Crystal  Space group  System  Functional  Remark  Result
Hg3Se4Sn  I-42m, tetragonal  copper at the tin position, 1 of 4 replaced  DFT-HSE06  -  substitution energy -0.64 eV
Y2Ni2Sn  P2/m  -  PET-OMat-S (machine-learned potential)  doubtful: it relaxed to a cell whose proportions differ from the given one's by over 8%  mean atomic volume 20.3 Å3/atom
Ca3In4Ni4  -  thin (001)-oriented layer, thickness: approx. 8 Å, indexing: ordered cell, substitution: Ga for outermost In  DFT-PBEsol  -  mean NN distance 2.584 angstrom; thickness d from the bottommost to the topmost atom 6.624 angstrom; distance from a substituted site to the nearest host atom in the film 2.351 angstrom
4H-silver iodide  P6_3mc, hexagonal  nanosheet, layer count 3  HISS  -  CBM effective mass 0.30 m_0
NbSe2Cl2  P-1  sheet, 1 layer  PBEsol+DMFT  -  largest paramagnetic-state d-shell local moment at long times 0.000 μB; largest instantaneous d-shell moment m_inst 1.579 μB
Nb2W2S3Se5  Pm  neutral Se vacancy (site 3 of 5), 24-atom cell, from the pure elements  MACE-MPA-0 (machine-learned potential)  doubtful: it includes the strain energy of another functional's geometry  defect formation energy 2.62 eV
Sc6C2Bi3  I4/mmm  -  DFT-r2SCAN  -  E_f -0.81 eV/atom
ZrSnTe4  Imma  (110) surface, 14.0 Å film  DFT (LDA)  -  DOS near EF (about ±0.2 eV) 0.339 states/eV per atom
Ga3Al3P5Sb  P3m1  neutral P vacancy (site 1 of 5), 36-atom cell, from the pure elements  DFT-PBEsol  -  defect formation energy 3.68 eV
AlCoCu6  R-3m, rhombohedral  -  DFT-PBEsol  -  DOS near EF (about ±0.4 eV) 0.655 states/eV per atom; spin polarization around the Fermi energy -46.60 %; maximum spin magnetic moment on a single atom 1.398 μB
In2Mg3Zn  P4/mmm, tetragonal  -  MACE-MPA-0 (machine-learned potential)  -  lowest ω_opt(Γ) (< 0 if imaginary) 44.57 cm-1
ScNi2Al  Fm-3m  -  r2SCAN+rVV10  -  E_f -0.63 eV/atom